Computed values

Compound, Symmetry, System, Functional, Remark, Result
amorphous SiC:H with a hydrogen content of 42 at.% (simulation cell Si40C44H60), -, "reaction Si-H + H2O → Si-OH + H2 of one molecule with one Si-H bond, for one representative 1.48 Å bond, attacked Si with Si–H 1.48 Å and Si–C 1.92, 1.93 and 2.03 Å, leaving H bonded to 1 Si", PBE0-D3(BJ) on r²SCAN+rVV10 geometries, "barely checked against measurements; the glass is a bond-switching model; probably about 0.2 eV too low, to judge by coupled cluster on molecules", saddle-point energy (isolated molecule + pristine glass taken as zero) 1.92 eV; activation energy Ea from the lowest-energy pre-reaction state at the bond 2.07 eV
gas-phase dissociative electron attachment e⁻ + NiMe → Ni + CH3⁻, -, -, B2GP-PLYP-D3(BJ)//ωB97X-D3(BJ), not checked against measurements; the double hybrid and the other functionals disagree; spin-contaminated, thermochemical onset at 0 K 1.68 eV
defect complex of an indium vacancy and an added hydrogen atom near the a-Al2O3/a-In3GaZn2O8 heterointerface, -, distance from interface 1 into the amorphous In3GaZn2O8: 2.3 Å, TASK, one site in one model; shallow levels aren't counted; the passivant doesn't stay bonded at the defect; the defect moves or rebonds away from this site; includes a wider rearrangement of the stack, "stable charge state at the VBM of amorphous In3GaZn2O8 1 e; q(EF = E_CBM), a-In3GaZn2O8 -2 e"
gas-phase reaction Al(CH2CHCH2)I2 → AlI2 + CH2CHCH2, -, -, a collision-limit estimate on CCSD(T)//PBE0-D3(BJ) with Lindemann falloff, not checked against measurements; the program warned about an electronic state, log10 of the upper-bound first-order rate constant (s⁻¹) at 300 °C under 100 Pa of N2 -5.6
Mo, "Im-3m, no. 229", "under uniaxial strain perpendicular to (111), in-plane lattice parameters fixed", r2SCAN, past the first instability in r2SCAN, effective elastic modulus of the slowest sound wave at tensile strain ε = 15% 38.2 GPa; effective elastic modulus of the slowest sound wave at tensile strain ε = 18% 40.1 GPa; effective elastic modulus of the slowest sound wave at tensile strain ε = 27% 27.4 GPa
TaF5 on clean W(110), -, "adsorbed without dissociation, 0.88/nm²", rev-vdW-DF2, "the same calculation in r2SCAN+rVV10 missed its lab check; counts from the monomer, though the vapour can be largely dimers; at best metastable, as a reacted form is lower in r2SCAN+rVV10", adsorbate binding energy Eb (more negative = stronger binding) -1.77 eV
Co(cyclo[C(CHCH3)CHCHCHCH])(EtCp) adsorbed on Si-terminated CoSi2(111), -, -, RPBE//rev-vdW-DF2, the same calculation in rev-vdW-DF2 missed its lab check, "formation energy with Co(s), CH4(g) and H2(g) as reference states 16.56 eV"
gas-phase dissociative ionization e⁻ + Co(allyl)(CO)2 → Co(CO)2 + allyl⁺ + 2 e⁻, -, -, B2GP-PLYP-D3(BJ)//ωB97X-D3(BJ), not checked against measurements; spin-contaminated, thermochemical onset at 0 K 10.88 eV
otherwise bare β2(2×4)-reconstructed GaAs(001) surface, -, "reaction Cl* + H* → HCl(g) (recombinative desorption) at a threefold atom at the trench's edge and the dimer atom that it bears (Ga-Cl and As-H), 2.55 nm² surface cell", HSE06-D3(BJ)//r²SCAN+rVV10, r2SCAN+rVV10 missed its lab check on barriers, "activation energy 1.35 eV; barrier for the back reaction of the adsorbed products 0.23 eV; Ea,overall incl. desorption (largest energy increase from any state to a later one) 1.49 eV"
isolated Al atom on free-standing monolayer octahedral (1T) PtSe2 with one Pt site vacant, -, -, r²SCAN+rVV10, this method missed its lab check, "energy at the penetration transition state, referenced to the free atom -2.40 eV; energy relative to bulk Al at the transition state for passing through 1.33 eV; energy at the through-sheet saddle point with respect to an adatom on the defect-free sheet -0.47 eV"
"fluorinated (111) facet of bixbyite-structured In2O3 carrying 3.4 bridging fluorine atoms per square nanometer, after taking up 4.5 HF per square nanometer", -, 1.78 nm² surface cell, RPBE//r²SCAN+rVV10, "a rebuilt layer, which a real surface needn't reach", "change in the vacuum level from the unmodified surface, with potentials aligned deep in the slab 0.47 eV"
rutile GeO2, P42/mnm, "vacancy of Ge next to interstitial H, in its lowest form at each charge", HSEsol, not checked against measurements, charge-state transition level (2−/3−) referenced to the VBM 1.68 eV; pressure derivative of the (-2/-3) level position above the valence-band maximum 9 meV/GPa; pressure coefficient of the depth of the (-2/-3) charge transition level below the conduction band edge 43 meV/GPa